Calculated properties

gaseous SeMe(OtBu), name: (tert-butoxo)(methyl)selenium / binary-encounter-Bethe (BEB) theory on G0W0 levels//ωB97X-D3(BJ) (remark: not checked against measurements) / 70 eV total electron ionisation (EI) cross-section 21.1 Å² / 100 eV total electron ionisation (EI) cross-section 20.4 Å² / 200 eV total electron ionisation (EI) cross-section 16.0 Å² / 500 eV total electron ionisation (EI) cross-section 9.30 Å² / 1000 eV total electron ionisation (EI) cross-section 5.61 Å²
bare wurtzite ZnO(10-10), ordered monolayer of the phosphonic acid C11H23O3P (R-PO(OH)2 → RPO3H* + H*, R = undec-10-enyl, H* on a surface anion), 3.98 molecules per nm², 2 per cell / optB88-vdW on rev-vdW-DF2 geometries (remark: this kind of calculation missed its lab check; such changes were mostly too negative; a proton has passed between the heads, so the equation gives their average form) / surface-dipole contribution to the work function change on coating (vacuum-level step, no band bending) 0.09 eV
monoclinic HfO2 (P21/c), Nb on Hf's site next to interstitial N, charge -1, spin 1/2, about C1 symmetry, nucleus: O with 1 N at 1.43 Å, 1 Nb at 2.00 Å and 3 Hf at 2.44 to 2.86 Å, part of the defect, 2.0 Å from the atom with the most spin / HSE06 hybrid DFT (remark: this charge is never the stable one) / smallest-magnitude principal value of the ¹⁷O hyperfine tensor -0.36 MHz / principal component of A(¹⁷O) with the second-largest magnitude -2.64 MHz / ¹⁷O principal hyperfine coupling constant (largest in magnitude) 6.18 MHz / core-polarisation term of the isotropic ¹⁷O HFCC -2.35 MHz
otherwise H-terminated (111) face of diamond, reaction PH2* → PH* + H* (decomposition of an adsorbed fragment; the group's H moves to a surface C atom that is two bonds from its site) at two neighbouring top atoms (C-PH2 and bare C), 0.88 nm² cell / transition-state theory on HSE06-D3(BJ)//r²SCAN+rVV10 with a ωB97M-V cluster correction (remark: r2SCAN+rVV10 missed its lab check on barriers) / lg(k/s⁻¹) for passage through the transition state at 700 °C 10.7 / lg(k/s⁻¹) for passage through the transition state at 900 °C 11.1 / lg(k/s⁻¹) for passage through the transition state at 1100 °C 11.3
zinc-blende CdTe (F-43m), In on Cd's site next to a vacancy of Te, charge -1, atom: Te with 3 Cd at 2.80 to 2.83 Å and 1 In at 3.10 Å, 3.1 Å from the defect / PBEsol ΔSCF on r²SCAN geometries (remark: such values missed their lab check, which had only other elements) / change in tellurium 3d binding energy from its perfect-crystal value -0.45 eV
pristine p(2×2)-reconstructed Si0.5Ge0.5(100) slab with tilted dimers after HF adsorption at 6.5 per nm², 1.23 nm² cell / r²SCAN+rVV10 (remark: a rebuilt layer, which a real surface needn't reach; one random arrangement of the alloy) / mean net Bader charge before modification, lifted surface Si atoms bonded to 3 added F atoms 0.15 e / mean net Bader charge after modification, lifted surface Si atoms bonded to 3 added F atoms 2.58 e / mean d(Si–Ge) of intact back bonds before modification (lifted surface Si bearing 3 added F) 2.443 Å / avg. Si–Ge backbond length, post-modification (intact bonds only, raised surface Si with 3 added F attached) 2.343 Å
single Co adatom on the Ta_0.75Zr_0.25 top layer of Ta(110) / RPBE (remark: the same calculation in r2SCAN+rVV10 missed its lab check on metal adatoms; functionals disagree on its spin; the added element's arrangement is assumed) / adatom adsorption energy E_ads (gas-phase atom as zero, negative if bound) -4.507 eV
the gas-phase dissociation Ru(CO)(PMe3) → Ru(PMe3) + CO / CCSD(T)//ωB97X-D3(BJ) (remark: not checked against measurements; some of this molecule's thresholds have a large triples correction; a ground state's spin is unsure) / bond cleavage energy at 0 K 2.37 eV